DFT results

Mg4HgS2Se3 in R3m
functional: PET-OMAD-S (machine-learned potential)
ΔH_f: -1.08 eV/atom

NbCu2Pt in P4/mmm
functional: TM
electronic density of states near the Fermi level (within about 0.2 eV): 1.215 states/eV per atom
⟨v_F⟩: 2.969 10⁵ m/s

LiCuIn2Te4 in I-42m
functional: PBEsol
electron effective mass: 0.06 m_0

InGaTeS2 in Cmc21
functional: BEEF-vdW
electron effective mass: 0.18 m_0